DFT results

crystal & theory & reaction barrier measured from the adsorbed reactant [eV] \\
\hline
cyclo[CH(O)CHCHCHCHCH]_ads → cyclo[CCHCH(O)CHCHCH]_ads + H_ads at the ruthenium (10$\bar{1}$5) surface & RPBE//rev-vdW-DF2 & 0.95 \\